Computed values

AlGa2PO7 (space group Cm) | r2SCAN meta-GGA | mean separation ⟨d⟩ between aluminum and its 5 closest neighbors 1.865 angstrom | mean separation ⟨d⟩ between gallium and its 5 closest neighbors 1.930 angstrom
Y2Rh4AlGa3 (space group No. 38) | r2SCAN meta-GGA | mean separation ⟨d⟩ between aluminum and its 5 closest neighbors 2.434 angstrom